According to SG4, cubic BaPbAlBiO6 (space group F-43m, cubic) (remark: doubtful: the cell and its end members may not have kept one structure) has a ΔH_mix relative to Ba2AlBiO6 (Fm-3m) and Pb2AlBiO6 (Fm-3m) of -1.172 meV per atom.